Computed values

According to r2SCAN+rVV10, Bi4As3Se [Pm] has an elastic constant C44 of 26.6 GPa, an elastic constant C55 of 28.5 GPa, an elastic constant C66 of 15.7 GPa, an elastic constant C15 of -17.7 GPa, an elastic constant C25 of 21.6 GPa and an elastic constant C35 of -2.1 GPa.
According to r2SCAN+rVV10, CdCON2H4Cl2 [P-1] has a cadmium electric field gradient (Vzz) of -2.19 ×10²¹ V/m², a Cd-site field-gradient asymmetry parameter of 0.78, a carbon electric field gradient (Vzz) of 2.78 ×10²¹ V/m², a C-site field-gradient asymmetry parameter of 0.17, an oxygen electric field gradient (Vzz) of 12.9 ×10²¹ V/m² and an O-site field-gradient asymmetry parameter of 0.50.
According to r2SCAN, Ta4Ge2C [Pbam] has a lightness in the CIE L*a*b* color space of 76, an a* value of 1, a b* value of 2 and a chroma (C*ab) of 2.
At the r2SCAN level, BeAl2Se4 [I-4] shows a calculated smallest valence-to-conduction band separation at the same k-point of 2.94 eV.
At the r2SCAN level, Li6BiP [R-3m] shows a valence-band separation Ev1 − Ev2 of 0.00 eV.
According to r2SCAN+rVV10, Ba6PTe2Br3 [C2/m] has an enthalpy of formation of -1.96 eV/atom.
At the HSE06 level, InRuF6 [R-3] shows a calculated smallest valence-to-conduction band separation at the same k-point of 2.79 eV.
According to r2SCAN, EuNi2P4 [Fddd] has an elastic constant C11 of 200 GPa, an elastic constant C12 of 70.8 GPa, an elastic constant C13 of 69.4 GPa, an elastic constant C22 of 182 GPa, an elastic constant C23 of 86.7 GPa and an elastic constant C33 of 209 GPa.
At the r2SCAN level, AuScSnS3 [Pnma] shows a scandium electric field gradient (Vzz) of 1.90 ×10²¹ V/m², a Sc-site field-gradient asymmetry parameter of 0.08, a Sc NQCC (absolute value) of 10.1 MHz, a max. NQR freq. (Sc) of 2.17 MHz, a tin electric field gradient (Vzz) of 13.7 ×10²¹ V/m² and a Sn-site field-gradient asymmetry parameter of 0.79.
According to r2SCAN, Co2Ni3Rh2 [C2/m] has a NN Co–Ni separation of 2.44 Å and a NN Ni–Rh separation of 2.49 Å.
At the r2SCAN+U+rVV10 level, Mg2CoCl6 [P-31m] shows a me* (DOS) of 10 m0, an electron effective density of states (Nc) at 300 K of 8.4e+20 per cm³, an energy of the next same-spin conduction band above the lowest conduction band of 0.70 eV, a hole effective mass of 14 m0, a DOS effective mass m*_DOS (holes) of 21 m0 and a hole effective density of states (Nv) at 300 K of 2.4e+21 per cm³.
At the HSE06 level, P2TeSe6 [R3] shows a calculated band gap of 1.84 eV.
According to r2SCAN, Ca3Zn4Al7 [C2/m] (remark: metallic, and in good metals electrons carry most of the heat) has a B/G of 1.42, a longitudinal speed of sound of 5.98 km/s, a speed of sound (transverse waves) of 3.60 km/s, an average speed of sound of 3.99 km/s, a Debye temperature θD of 444 K and a minimum phonon thermal conductivity of 1.0 W m-1 K-1.
According to r2SCAN, molybdenum phosphide [I41md] has a molybdenum 4d occupation number per atom of 5.5, a mean energy of the filled molybdenum 4d states measured from the Fermi level of -3.43 eV, a phosphorus 3p occupation number per atom of 3.4 and a mean energy of the filled phosphorus 3p states measured from the Fermi level of -4.95 eV.
At the r2SCAN level, Y2TiAlN [P4/mmm] shows a ρλ along the worst axis of 45.2 ×10⁻¹⁶ Ω m² and a spin polarization of the current of -21 %.
According to r2SCAN, MgTa2Co2 [P4/mbm] has an unscreened Drude plasma energy of 2.42 eV, a lowest unscreened intraband plasma energy over electric-field directions of 2.19 eV, a lowest bulk plasmon energy of 17.26 eV, a solar-weighted absorptance of an optically thick sample of 45 %, a visible light transmittance of a 10 nm film of 19 % and a width of the hyperbolic frequency range of 0.00 eV.
At the r2SCAN level, barium monosilicide [Cmcm] shows an unscreened Drude plasma energy of 1.74 eV, a lowest unscreened intraband plasma energy over electric-field directions of 1.11 eV, a lowest bulk plasmon energy of 10.42 eV, a solar-weighted absorptance of an optically thick sample of 59 %, a visible light transmittance of a 10 nm film of 38 % and a width of the hyperbolic frequency range of 0.00 eV.
At the HSE06 level, KEuCu2F8 [I422] shows a calculated smallest valence-to-conduction band separation at the same k-point of 4.07 eV.
According to r2SCAN+rVV10, C6H5N2NaO6 [C2] has a modulus of rigidity of 10.7 GPa, a Young's modulus E of 28.1 GPa, a lateral contraction ratio ν of 0.31, a mass density of 1.92 g/cm³, a K of 22.0 GPa and an A^U of 3.3.
At the r2SCAN level, HfCrB4 [Cmmm] shows a density of electronic states at εF of 0.24 per eV per atom.
At the r2SCAN level, TaW [Imma] shows a volume-normalised absorption cross-section of a small spherical particle in water over 400–700 nm of 12 μm²/μm³ and a volume-normalised absorption cross-section of a small spherical particle in water over 700–1350 nm of 4.4 μm²/μm³.
In experiments on Li2CO3 (C2/c), the formation enthalpy is -1215.9 kJ/mol (298 K). According to r2SCAN, high-pressure hexagonal lithium carbonate has an enthalpy of formation of -1.98 eV/atom.
According to r2SCAN+U, Ba2CuFe2F14 [C2/c] has a Cu NQCC (absolute value) of 41.6 MHz, a max. NQR freq. (Cu) of 20.8 MHz, an iron electric field gradient (Vzz) of -2.51 ×10²¹ V/m² and a Fe-site field-gradient asymmetry parameter of 0.37.
According to r2SCAN+SOC, YSb3Te6 [P21/m] has a r2SCAN band gap with spin-orbit coupling of 0.34 eV.
At the r2SCAN+rVV10 level, Ba7AgSb2O2 [I4/mmm] shows a net magnetic moment μ of 0.00 μB/atom.
At the r2SCAN+rVV10 level, Se2F [P1] shows an elastic constant C44 of 15.2 GPa, an elastic constant C55 of 21.1 GPa, an elastic constant C66 of 10.4 GPa, an elastic constant C14 of 1.5 GPa, an elastic constant C15 of 6.2 GPa and an elastic constant C16 of 0.2 GPa.
According to r2SCAN, HfTa2Si2 [P4/mbm] has a density of states at the Fermi level with spin-orbit coupling of 0.21 per eV per atom and a spin-orbit-corrected cohesive energy E_coh of 6.77 eV/atom.
According to r2SCAN, BaZnSiO4 [Cm] has a mh* (∥ b) of 1.2 m0, an effective mass of holes at 12° to the a-axis of 3.9 m0 and a mh* (12° from c*) of 15 m0.
According to r2SCAN+rVV10, ordered Hf0.5Ti0.5S3 [Pm] has a B/G of 1.60, a longitudinal speed of sound of 4.28 km/s, a speed of sound (transverse waves) of 2.50 km/s, an average speed of sound of 2.77 km/s, a Debye temperature θD of 306 K and a minimum phonon thermal conductivity of 0.71 W m-1 K-1.
At the HSE06 level, Fe4SnP12 [Im-3] shows a calculated band gap of 0.00 eV.
At the r2SCAN level, Ag3Zn2Al3 [P-1] shows a silver 4d density of states at the Fermi energy per eV per silver atom of 0.054, a zinc 3d density of states at the Fermi energy per eV per zinc atom of 0.009 and an aluminum 3p density of states at the Fermi energy per eV per aluminum atom of 0.27.
At the r2SCAN+rVV10 level, NpOBr [R-3m] shows an energy above the convex hull of 68 meV per atom, a cohesive energy of 5.94 eV/atom, a mass density of 8.08 g/cm³ and a formation energy per atom including spin-orbit coupling of -2.793 eV/atom.